alpha-iodic acid by r2SCAN+rVV10 (remark: without LO-TO splitting) -> highest Γ-point phonon frequency 3150 1/cm
SrSi7P10 [P1, triclinic], hole carriers by HSE06 + SOC -> S (300 K, doping 1e+18 cm⁻³) 584 uV/K, S (300 K, doping 1e+19 cm⁻³) 387 uV/K, S (300 K, doping 1e+20 cm⁻³) 198 uV/K, S (300 K, doping 1e+21 cm⁻³) 46 uV/K
alumina (Al2O3) [Pna21, orthorhombic], hole carriers by r2SCAN + SOC (remark: The holes are so heavy that they may hop rather than move in bands, which the calculation assumes) -> S (600 K, doping 1e+18 cm⁻³) 843 uV/K, S (600 K, doping 1e+19 cm⁻³) 644 uV/K, S (600 K, doping 1e+20 cm⁻³) 446 uV/K, S (600 K, doping 1e+21 cm⁻³) 246 uV/K
Ca2CrSbO6 [P21/c], at 300 K by r2SCAN+U -> 50% thermal conductivity accumulation frequency 87 1/cm, 90% thermal conductivity accumulation frequency 216 1/cm
In(TeO3)Cl [P21/c], at 600 K by r2SCAN+rVV10 -> third-order force as a percentage of the second-order force for classical thermal displacements 22, % of heat-carrying phonon scattering from 4ph processes 10, percentage of lattice thermal conductivity from wave-like tunnelling 16
CuGa2AsS2 [I-4m2, tetragonal] by DFT (r2SCAN) -> phonon cutoff frequency 349 1/cm, average phonon wavenumber 200 1/cm, equivalent Debye temperature for the first phonon frequency moment 383 K, max. phononic bandgap width 0 1/cm, zero-point vibrational energy (ZPVE) 37.1 meV/atom, specific heat at constant volume at 298 K 0.399 kJ/(kg K)
MgHfN2 [I41/amd], at 600 K by DFT (r2SCAN) -> frequency below which phonons contribute 50% of κ_L in 100 nm grains 99 1/cm, frequency below which phonons contribute 90% of κ_L in 100 nm grains 447 1/cm
SrV2(P2O7)2 [P-1, triclinic] by r2SCAN+U and HSE06 -> wavenumber of the most intense infrared band 1163 1/cm, I_IR of the strongest band 2956 km/mol, sum of IR intensities 19380 km/mol, frequency of the highest polar LO mode 1288 1/cm